First-principles data

* tetragonal NbW2Ge2 (P4/mbm, no. 127), in the unit cell of Hf2NbGe2: AM05 calculated energy gap 0.00 eV